With r2SCAN+D3(BJ), we obtain for a sheet of Cu3Bi2 (P-3m1) (3 layers) a WF of 4.23 eV. With DFT-PBE, we obtain for a 2D sheet of SbVSe4 a WF of 5.29 eV. With DFT (LDA), we obtain for the (10-10) WMo2 surface (P-3m1) (3.8 Å film) a WF of 4.38 eV. With DFT-HSE06, we obtain for a 2D sheet of Y6I5Cl (remark: doubtful: this k-mesh is coarse for a metal) a WF of 4.39 eV. Calculations on the (110) MgAgAs-type LuAuSn surface (11.6 Å film) with DFT-PBEsol yield a WF of 4.15 eV. With DFT-PBEsol, we obtain for the (111) YTh3 surface (Pm-3m) (5.7 Å film) a WF of 3.60 eV. With DFT (LDA), we obtain for the (110) L10 CoNi surface (6.9 Å film) a WF of 4.73 eV. Calculations on the (001) surface of rock-salt SnSb (Fm-3m) (6.1 Å film) with DFT-PBEsol yield a WF of 4.50 eV. With AM05, we obtain for substitutional S on the As site (3-fold site) in a sheet of As2Te3 (12.5% S) (remark: doubtful) a WF of 4.41 eV. With DFT-r2SCAN, we obtain for As substituting for Se in a sheet of FeSe (25% As) (remark: doubtful) a WF of 4.72 eV. Calculations on the (110) surface of Ti2CN (P4/mmm) (8.5 Å film) with DFT (LDA) yield a WF of 3.93 eV. Calculations on the (110) Hf2CN surface (P4/mmm) (4.5 Å film) with rev-vdW-DF2 yield a WF of 2.83 eV.